NH₂⁻ formation from gaseous Cu(NH₂)₂ by electron-induced ion-pair dissociation, leaving Cu(NH₂)⁺; PBE0-D3(BJ)//ωB97X-D3(BJ) (remark: not checked against measurements; the double hybrid and the other functionals disagree); thermochemical threshold at 0 K: 10.11 eV
monoclinic HfO₂, Ruᵢ, total magnetic moment 0 μB for q = 0 and 1 μB for q = -1, metastable configuration at q = 0; HISS + one-dimensional multiphonon theory with HSE06 coupling (remark: a lower electronic state was found; one charge is never the lowest (negative U); such values missed their lab check badly, and real capture can be far faster); direct multiphonon-emission cross section for conduction-band electron capture at room temperature, q = 0: 2.8e-15 cm²
reaction 2 MoOF4(g) + 3 HCHO(g) → Mo(s) + MoO2F2(g) + 3 CO(g) + 6 HF(g); ωB97M-V with measured sublimation enthalpies (remark: this method missed its lab check); enthalpy change of the reaction at 298 K: 0.35 eV
CH3CHNCH3 adsorbed on Al/Sc-terminated Al3Sc(111); RPBE//rev-vdW-DF2 (remark: the same calculation in rev-vdW-DF2 missed its lab check); chemisorption or physisorption energy (negative if bound): -0.61 eV; formation energy relative to CH₄(g), NH₃(g) and H₂(g): 3.19 eV
tetragonal (P42/nmc) ZrO2 with Sr on 6.25% of the cation sites and Mo on 6.25% of the cation sites, stress-free, one quasi-random Zr28Sr2Mo2O64 cell; r2SCAN+rVV10; effective CN of Sr: 7.9; average bond length of Sr: 2.447 Å; effective CN of Zr: 6.5; average bond length of Zr: 2.149 Å; effective CN of Mo: 4.1; average bond length of Mo: 1.805 Å
the gas-phase reaction Hf(CH3)2Cp2 + SiH(OSiH3)3 → Hf(Si(OSiH3)3)(CH3)2Cp + CpH, second reactant: a molecular model of a hydride; surface modeled: silica; r2SCAN-D4//ωB97X-D3(BJ) (remark: not checked against measurements); activation enthalpy ΔH‡ at 298 K for the singlet pathway from isolated reactants: 217.0 kJ/mol
the gas-phase dissociative ionization e⁻ + TaF(NH2) → TaF + NH2⁺ + 2 e⁻; ωB97M-V//ωB97X-D3(BJ) (remark: not checked against measurements; a ground state's spin is unsure); thermochemical threshold at 0 K: 15.60 eV
hydrogen-terminated Si(001) 2×1 surface, band of the bend of GeH bonded to three Si (2 modes per cell) at the reacting site before the step BH3(g) + H* → BH2* + H2(g) (at a surface Ge atom next to Si), 2.4 nm² supercell; DFT-PBEsol; intensity-weighted mean harmonic frequency: 541 1/cm
gas-phase ion-pair formation e⁻ + HfCl3(NEt2) → HfCl2(NEt2)⁺ (rearranged) + Cl⁻ + e⁻; r2SCAN-D4//ωB97X-D3(BJ) (remark: not checked against measurements); thermochemical threshold at 0 K: 8.06 eV
the gas-phase ion-pair formation e⁻ + MoBr(CO) → MoBr⁻ + CO⁺ + e⁻; r2SCAN-D4//ωB97X-D3(BJ) (remark: not checked against measurements); thermochemical threshold at 0 K: 14.17 eV
Zn at the Ru(0001)/β-Si₃N₄(0001) coincidence interface, Γ = 1/1.58 atoms/nm², 25:3 interface supercell, twisted by 30°, Si₃N₄ lattice strained 2.6% and 2.6%; DFT-PBEsol (remark: not checked against measurements; an idealized interface, with no sites tried inside the Si3N4); segregation energy at the most stable site, relative to a substitutional site in bulk Ru (negative = favorable segregation): -1.22 eV
NbAl₃ (space group I4/mmm, tetragonal), single Al self-diffusion hop by the vacancy mechanism, diffusion step of 2.71 Å between crystallographically equivalent Al sites, Wyckoff position 4d, displacement -0.5, 0.5, 0 in lattice coordinates, Strukturbericht D0_22; RPBE + a wind-force scattering model (remark: the same calculation in r2SCAN missed its lab check; the scattering model may not suit this case; may be far off, as the crystal has few carriers; its sign is often wrong in transition metals); K (= Z*w·ρ, j ∥ jump direction, negative along the electron flow): -104 μΩ cm
amorphous SiO₂ with a methylated surface, used as a model of SiOCH, having 2.8 Si-CH₃ and 1.4 OH per square nanometer, reaction Mo(PhEt)2 → Mo(PhEt)* + PhEt (Mo(PhEt)2 = bis(ethylbenzene)molybdenum), 1.45 nm² surface unit cell; HSE06-D3(BJ)//r2SCAN+rVV10 (remark: r2SCAN+rVV10 missed its lab check on barriers; a higher saddle may lie on the way; a lower path may exist; an approximate top, which may be no true saddle; one patch of a glass that a learned potential made; the saddle covers only part of the step; the saddle may be that of another motion; the slab may have a lower form); transition-state energy relative to the adsorbed state: 2.34 eV; ΔETS (vs. separated reactants): 1.34 eV
aqueous oxidation of the Si-Si bond of SiH(SiH3)2-SiH3 (a cluster model of silicon) by peracetic acid with HF, 3 additional explicit water molecules, 1 M preassociated etchant, single-step oxidation; ωB97M-V/SMD//B3LYP-D4 (remark: this method missed its lab check); electronic energy change on forming the reactant complex from the isolated reactants: -24.1 kJ/mol; electronic energy of the transition state relative to the separated reactants (2 Si-O bonds form, Si-Si breaks, O-O breaks and 2 H transfers): 69.1 kJ/mol; relative electronic energy of the product complex (separated reactants set to zero): -517.2 kJ/mol
amorphous 1:1:2 indium-gallium-zinc oxide, O atom (bonded to 1 Ga and 2 Zn; to 1 In, 1 Ga and 2 Zn without the defect; 2.70 Å from the defect) at an O vacancy holding two H (charge 0; as two H on metals; the missing O was bonded to 3 In and 1 Zn; nearest metals In at 2.1 Å, Zn at 2.3 Å, In at 2.5 Å, In at 2.6 Å and Zn at 3.4 Å); HSE06 on r2SCAN geometries (remark: such values missed their lab check; a learned potential made the glass; includes a lasting rearrangement of the glass); ¹⁷O QCC (C_Q): 5.83 MHz
amorphous oxide of In and Zn in the atomic ratio 5:1, In atom (bonded to 6 O at 2.06 to 2.58 Å), no defects, quench #1; r2SCAN with semicore states (remark: such values missed their lab check, which had only other elements; a learned potential made the glass); ¹¹⁵In C_Q: -324 MHz
the reaction Rh(MeCp)(chd)* + O* → Rh(MeCp)* + cyclo[CH(O)CHCH2CH2CHCH]* on Rh(211), chd: 1,3-cyclohexadiene; rev-vdW-DF2 (remark: this method puts whole depositions too far uphill); reaction energy with each species adsorbed separately: -0.75 eV
an isolated pair of neutral F and Nb atoms, lowest electronic state found, classical scattering by the repulsive part of the potential, by centre-of-mass energy; scalar-relativistic r2SCAN (remark: not checked against measurements); transport cross section at 100 eV: 2.69 Å²; transport cross section at 300 eV: 1.65 Å²; transport cross section at 1000 eV: 0.845 Å²; transport cross section at 3000 eV: 0.384 Å²
wurtzite GaN, Ga_N, spin magnetic moments of 2 and 1 μB in charge states 0 and -1, respectively; DFT-HSE06 (remark: such energies were too low in their lab check); vertical electron photoionization energy of the defect in charge state -1: 1.11 eV; vertical PL energy, valence band hole captured by the defect at q = -1: 2.11 eV; Franck-Condon photoionization energy for hole release from charge 0: 3.17 eV
reaction Ti(N(CH3)2)3Cp(g) + Si2Cl6(g) + 4 H2(g) → TiSi2(s) + 3 CH3NCH2(g) + 5/2 C2H4(g) + 6 HCl(g); rev-vdW-DF2 (remark: this method missed its lab check, putting depositions too far uphill); reaction energy without zero-point or thermal corrections: 8.51 eV; Gibbs free energy of reaction at 200 °C and 1 bar partial pressure of each gas: 3.94 eV; Gibbs free energy of reaction at 300 °C and 1 bar partial pressure of each gas: 3.04 eV; Gibbs free energy of reaction at 400 °C and 1 bar partial pressure of each gas: 2.15 eV
a free-standing (101) film of 8 cation layers cut from polar orthorhombic (Pca21) ZrO2, polar axis c, at -3% biaxial strain, bare, faces named by its polarization as cut; r2SCAN+rVV10 (remark: not checked against measurements; the film left that phase as it relaxed, and what it became depends on the search); distance between cation planes 7 and 8, counting from the positively polarised side: 1.700 Å
free-standing wurtzite (P6_3mc) ZnO(0001) slab with 6 cation layers, 2×2 surface unit cell, area 36 Å², 2 Cl⁻ added to the positively charged face and an equal number of H⁺ to the negatively charged face; LDA on r2SCAN+rVV10 geometries (remark: not checked against measurements; sensitive to the arrangement of H); vacuum level difference between the polar faces (positive minus negative): 2.33 eV
fourth transition state in the aqueous cleavage of the Si-O bond of SiF3-OSiH3 (a cluster model of SiO2) by OH⁻, 3 further explicit waters, etchant at 1 mol/L, associative path; at this point: Si-O breaks; B3LYP-D4/C-PCM; Si(central)–O(leaving) bond length: 2.313 Å; magnitude of the imaginary frequency ν‡: 76 1/cm
the gas-phase dissociation PhPO3H2 → C6H6O3P (SMILES [O]P(=O)(O)c1ccccc1) + H, parent molecule: phenylphosphonic acid; PBE0-D3(BJ)//ωB97X-D3(BJ) (remark: not checked against measurements); ΔE_diss(0 K): 4.59 eV